According to HSE06 on r2SCAN geometries, a Ga atom (bonded to 5 O; to 4 O without the defect; 2.92 Å from the defect) at interstitial H (charge +1; as a hydroxyl; nearest metals Ga at 2.3 Å, Ga at 2.4 Å, Ga at 2.7 Å, Ga at 2.9 Å and Ga at 3.0 Å) in amorphous Ga-Zn mixed oxide with a molar Ga-to-Zn ratio of 5:1 (remark: such values missed their lab check; a learned potential made the glass; the sign means little, as η is near 1) has a ⁷¹Ga QCC (C_Q) of -22.7 MHz.